crystal, functional, remark, result
B2 ScAg, DFT (r2SCAN), -, electron-phonon coupling constant λ 0.378; electron MFP at 300 K 5.373 nm
antiperovskite Ca3SnN, DFT (r2SCAN), doubtful, electron-phonon coupling constant λ 0.391